Q: What does LAK give for sodium lanthanum mercury bromide (NaLaHgBr6) in P312 (under an applied pressure of 1 GPa)?
A: The average volume per atom is 32.5 A^3/atom.

Task: estimate the PET-MAD-S 1.6 (machine-learned potential) result for KLaSTe in R3m.
Answer: average volume per atom 33.5 A^3/atom

Q: What does r²SCAN give for SnGeSi6 in P-42m ((001) in-plane biaxial strain of -1.2%)?
A: The average volume per atom is 21.7 A^3/atom.

Task: estimate the BEEF-vdW result for PtSeTe in P-3m1 (ε_[1-100] = -2.25%, uniaxial).
Answer: average volume per atom 24.4 A^3/atom